Simulation summary

The F-Mo pair (F_i–Mo_In) in c-In2O3 (charge +1, spin 1/2, on the In site with 6 O at a mean 2.19 Å, about C1 symmetry, nucleus: In with 6 O at 2.13 to 2.22 Å, 3.42 Å from the atom with the most spin) was studied in PBEsol on HSE06 geometries (remark: the isotropic part lacks core polarization), where its ¹¹⁵In isotropic hyperfine constant equals 278 MHz and its anisotropic ¹¹⁵In hyperfine interaction constant b (A∥ = a + 2b) equals 1.97 MHz.